Simulation summary

crystal	system	functional	remark	result
the reaction ScI* + H* → Sc* + HI* on Sc/Si-terminated ScSi(010) (axes c < a < b)	-	RPBE//rev-vdW-DF2	this method puts whole depositions too far uphill	reaction energy at infinite separation of the adsorbed species 2.86 eV
the reaction H2* + I* → HI* + H* on Si-terminated HfSi(210) (axes b < c < a)	-	optB88-vdW//rev-vdW-DF2	not checked against measurements	reaction energy at infinite separation of the adsorbed species 1.30 eV
surface reaction MoF₆* + SiH₃* → MoF₅* + SiH₃F* on the mixed Mo/Si-terminated (110) surface of tetragonal MoSi₂	-	r²SCAN+rVV10//rev-vdW-DF2	this method puts whole depositions too far uphill	reaction energy at infinite separation of the adsorbed species -2.06 eV
Rh(CH₂CHCHCH₂)(ads) → Rh(CH₂CHCHCH)(ads) + H(ads) on the Rh(100) surface	-	optB88-vdW//rev-vdW-DF2	this method puts whole depositions too far uphill	reaction energy at infinite separation of the adsorbed species 0.05 eV
CH₃CNC(CH₂)CH₂* → CH₃CNC(CH)CH₂* + H* step on the (101) face of Al/Cu-terminated θ-CuAl₂	-	RPBE//rev-vdW-DF2	not checked against measurements	reaction energy at infinite separation of the adsorbed species 0.75 eV
reaction Ni(CH2CHCH2)* + H* → Ni* + CH3CHCH2* on Ni/Si-terminated NiSi(010) (axes b < a < c)	-	optB88-vdW//rev-vdW-DF2	this method puts whole depositions too far uphill	reaction energy at infinite separation of the adsorbed species -0.28 eV
the reaction Al(CH2CHCH2)(C2H5)* → Al(CH2CHCH2)* + C2H5* on Al-terminated Ni2Al3(10-11)	-	r²SCAN+rVV10//rev-vdW-DF2	this method puts whole depositions too far uphill	reaction energy at infinite separation of the adsorbed species -0.05 eV
N₂O(ads) → NO(ads) + N(ads) on Ru(0001) at a CO precoverage of 9.8 nm⁻²	slab area 1.02 × 10⁻¹⁴ cm² per cell	r²SCAN+rVV10//rev-vdW-DF2	not checked against measurements	reaction energy at infinite separation of the adsorbed species -1.77 eV
the reaction SiCl2(CH3)2* → SiCl2CH3* + CH3* on Cu(111)	-	optB88-vdW//rev-vdW-DF2	not checked against measurements	reaction energy at infinite separation of the adsorbed species 0.63 eV
amorphous InGaZnO4	reaction Ga-O + H2O → Ga-OH + H-O of one molecule with one Ga-O bond, lowest found in a search over such bonds	rev-vdW-DF2 on r²SCAN+rVV10 geometries	the same calculation in r2SCAN+rVV10 missed its lab check on reaction energies; a learned potential made the glass; the search is unsure in glasses with a metal; the attacked bond doesn't fully break	energy of reaction from the separated gas molecule and glass, negative when energetically favored -0.90 eV
CH₃CH₂I(ads) → CH₂CH₂I(ads) + H(ads) on Me-amd-precovered (2.5 nm⁻²) Ir(111)	1.61 nm² cell, Me-amd: N,N'-dimethylacetamidinate	optB88-vdW//rev-vdW-DF2	not checked against measurements	reaction energy at infinite separation of the adsorbed species -0.20 eV
the reaction Al(Me-amd)(CH3)2* → Al(CH3)2* + Me-amd* on Al/Cu-terminated η2-CuAl(001) (axes b < c < a)	Me-amd: N,N'-dimethylacetamidinate	optB88-vdW//rev-vdW-DF2	this method puts whole depositions too far uphill	reaction energy at infinite separation of the adsorbed species 0.04 eV
reaction Al(CH3CH(CH2)CH3)2(iPr-amd)* → Al(CH3CH(CH2)CH3)(iPr-amd)* + CH3CH(CH2)CH3* on Al-terminated NiAl(100)	iPr-amd: N,N'-diisopropylacetamidinate	RPBE//rev-vdW-DF2	this method puts whole depositions too far uphill	reaction energy at infinite separation of the adsorbed species -1.75 eV
reaction Hf(N(CH3)2)3Cp(NH)* → Hf(N(CH3)2)2Cp(NH)* + N(CH3)2* on Hf/N-terminated HfN(100)	-	r²SCAN+rVV10//rev-vdW-DF2	this method puts whole depositions too far uphill	reaction energy at infinite separation of the adsorbed species -0.37 eV
reaction of adsorbed Ta(CH₃O)₅ with adsorbed H to form adsorbed Ta(CH₃O)₄ and CH₃OH on the N-terminated (101̄1) surface of ε-TaN	-	r²SCAN+rVV10//rev-vdW-DF2	this method puts whole depositions too far uphill	reaction energy at infinite separation of the adsorbed species 0.48 eV
bond-switch-generated a-SiO₂ of normal density	reaction Si-O + HCl → Si-Cl + H-O of one molecule with one Si-O bond, one representative site, d(Si–O) = 1.62 Å, ∠Si–O–Si = 127°, attacked Si bound to 4 O, leaving O to 2 Si	rev-vdW-DF2 on r²SCAN+rVV10 geometries	the same calculation in r2SCAN+rVV10 missed its lab check on reaction energies; the glass is a bond-switching model	energy of reaction from the separated gas molecule and glass, negative when energetically favored 1.09 eV
(0001) surface of β-Si₃N₄ terminated by NH₂ (6.0 nm⁻²) and NH (6.0 nm⁻²)	etch step (*N)2(*NH)Si(SH) + HCl(g) → (*N)2(*NH)SiCl + H2S(g) (HCl replacing SH), simulation box with 1.50 nm² in-plane area	RPBE//r²SCAN+rVV10	not checked against measurements	overall reaction energy (isolated reactants to isolated products) -0.42 eV; reaction energy ΔEr (free reactants to adsorbed products, desorption excluded) -0.40 eV; desorption energy of the gas-phase product -0.02 eV
the reaction Al(CH3)3* → Al(CH3)2* + CH3* on Al-terminated Al3Ti(110) precovered with 15.0 F per nm²	1.4 nm² cell	RPBE//rev-vdW-DF2	this method puts whole depositions too far uphill; the surface itself rearranges; the layer rearranges into a lower form than its reference; the layer has a lower arrangement that the search missed; may include a further rebuilding of the surface	reaction energy at infinite separation of the adsorbed species -1.39 eV
dissociation step N₂(a) → 2 N(a) over Mo(321) with an adlayer of 12.6 NH per nm²	slab area 1.11 × 10⁻¹⁴ cm² per cell	optB88-vdW//rev-vdW-DF2	not checked against measurements	reaction energy at infinite separation of the adsorbed species -1.91 eV
elementary step Al(CH₃)₂* + RuCl₂(CO)₃* → Al(CH₃)₂Cl* + RuCl(CO)₃* on Al/Ru-terminated RuAl(110)	-	rev-vdW-DF2	this method puts whole depositions too far uphill	reaction energy at infinite separation of the adsorbed species -0.67 eV
CaMgSi₂O₆ glass	reaction Mg-O + NH3 → Mg-NH2 + H-O of one molecule with one Mg-O bond, at one 2.19 Å bond picked as typical, with the attacked Mg bonded to 6 O, and the leaving O to 1 Si, 2 Mg and 1 Ca at angles of 93°, 113° and 138° to the bond	PBE0-D3(BJ) on r²SCAN+rVV10 geometries	the same calculation in r2SCAN+rVV10 missed its lab check on reaction energies; a learned potential made the glass; other bonds change too; the search is unsure in glasses with a metal	energy of reaction from the separated gas molecule and glass, negative when energetically favored 1.54 eV
SiH₂I₂* → SiHI₂* + H* over Si-terminated CoSi₂(111) in the presence of 1.8 PF₃ per nm²	slab area 1.12 × 10⁻¹⁴ cm² per cell	optB88-vdW//rev-vdW-DF2	not checked against measurements	reaction energy at infinite separation of the adsorbed species -0.79 eV
otherwise clean Si(001)-(2×1) with a Ge top layer	reaction SiHCl2* → SiCl2* + H* (decomposition of an adsorbed fragment; the group's H moves to a surface Ge atom that is two bonds from its site) at the two atoms of one dimer (Ge-SiHCl2 and Ge-H), slab model with a 2.36 nm² lateral cell	rev-vdW-DF2//r²SCAN+rVV10	not checked against measurements; a bare dimer is flat rather than buckled in some state; the reference surface relaxed to a lower form	reaction energy ΔE 0.94 eV; energy of reaction to the product, lowest-energy site found -0.13 eV
reaction cyclo[CCHCHCHCHCH]* → cyclo[CCCHCHCHCH]* + H* on Ru/Si-terminated CsCl-type RuSi(110) precovered with 12.3 Si per nm²	slab area 0.97 × 10⁻¹⁴ cm² per cell	optB88-vdW//rev-vdW-DF2	not checked against measurements; the surface itself rearranges	reaction energy at infinite separation of the adsorbed species -0.28 eV